Calculations on v_Al^{0} (site 3 of 5) in tetragonal La2AgAl7 (#115) (40-atom host supercell) with sX-LDA yield a mean density of states in a window of roughly ±0.4 eV centred on E_F of 0.291 states/eV per atom.
With DD-RSH-CAM, we obtain for Nb_Li^{0} in tetragonal Li2BaNb2O7 (#139) (24-atom host supercell) (remark: doubtful) a total spin magnetic moment of the cell of 0.000 μ_B and a maximum atom-resolved spin moment of 0.000 μ_B.